formula, symmetry, case, theory, formation energy [eV]
LaBi3Te6, P21/m, "neutral Te vacancy, Te-rich", r2SCAN+rVV10, 1.60
Er2Si2O7, C2/m, "neutral O vacancy, O-rich", r2SCAN, 6.03
Rb₂Ca(CO₃)₂, R-3m, "neutral O vacancy (VO), oxygen-rich environment", r2SCAN, 5.05
Cu₃AlS₄, P-43m, "neutral Cu vacancy (VCu), copper-rich environment", r2SCAN, 1.87
Gd₅Pd₂Sb, I4/mcm, "neutral Pd vacancy (VPd), palladium-rich environment", r2SCAN, 2.38
Zr₃TiN₄, Pm-3m, "neutral N vacancy (VN), nitrogen-rich environment", r2SCAN, 3.28
Ho₃ZnN, Pnma, "neutral N vacancy (VN), nitrogen-rich environment", r2SCAN, 4.65
L21 ScPd₂In, -, "neutral In vacancy (VIn), indium-rich environment", r2SCAN, 2.71
Al₃SiCN₃, P3m1, "neutral N vacancy (VN), nitrogen-rich environment", r2SCAN, 6.26
Ca₄SiN₄, P2₁/c, "neutral Si vacancy (VSi), silicon-rich environment", r2SCAN, 7.72
Fe₃Pd₄, C2/m, "neutral Fe vacancy (VFe), iron-rich environment", r2SCAN, 1.29
Bi12GeO20, I23, "neutral Bi vacancy, Bi-rich", r2SCAN, 5.51
In₆Se₃S₂, R-3m, "neutral Se vacancy (VSe), selenium-rich environment", r2SCAN+rVV10, 1.63
Pt₂CrTaO₈, Immm, "neutral O vacancy (VO), oxygen-rich environment", r2SCAN+U, 2.97
Hg₃Al₂Se₆, R3, "neutral Se vacancy (VSe), selenium-rich environment", r2SCAN, 0.41
SrAl4O7, C2/c, "neutral O vacancy, O-rich", r2SCAN, 6.41
Ag₂TeS, Cmc2₁, "neutral S vacancy (VS), sulfur-rich environment", r2SCAN, 0.34
La₃AlO₆, Cmc2₁, "neutral O vacancy (VO), oxygen-rich environment", r2SCAN, 6.42
Y5Si4, P21/c, "neutral Y vacancy, Y-rich", r2SCAN, 2.02
RbAg₃Te₂, C2/m, "neutral Te vacancy (VTe), tellurium-rich environment", r2SCAN+rVV10, 1.74
TiRhSi, Pnma, "neutral Ti vacancy, Ti-rich", r2SCAN, 3.34
Zr3SnO8, P2, "neutral O vacancy, O-rich", r2SCAN, 4.53
CaTcO₃, Pnma, "neutral O vacancy (VO), oxygen-rich environment", r2SCAN, 4.86
Ti₉C₂O₄, P-3c1, "neutral O vacancy (VO), oxygen-rich environment", r2SCAN, 5.47